Computed values

[ωB97X-D3(BJ)] gaseous ScCl3(NH3)⁻, doublet, anion of: amminetrichloroscandium: widest Cl–Sc–N angle = 146 degrees